DFT results

Ba2 Ir2 O9 Sr2 (P-3m1) | PBEsol | magnetization M: 0.26 μ_B/atom